Simulation summary

At the DFT (PBEsol) level, TiSi$_{3}$C$_{4}$ (P$\bar{4}$m2) (+1% biaxial strain in the (001) plane) shows an elastic constant C13 of 134.7 GPa, an elastic constant C33 of 321.1 GPa, an elastic constant C44 of 84.77 GPa, an energy relative to the unstrained cell of 2.292 meV/atom, a mean in-plane stress, positive in tension of 3.482 GPa and a Poisson's ratio (Hill average) of 0.285.
According to DFT (PBEsol), TiAgAl$_{2}$ (P4/mmm) has an elastic constant C13 of 92.64 GPa, an elastic constant C33 of 164.4 GPa, an elastic constant C44 of 82.19 GPa, a Drude plasma energy (mean over directions) of 4.396 eV, a Drude plasma energy (in the basal plane) of 4.005 eV and a Drude plasma energy (along c) of 5.089 eV.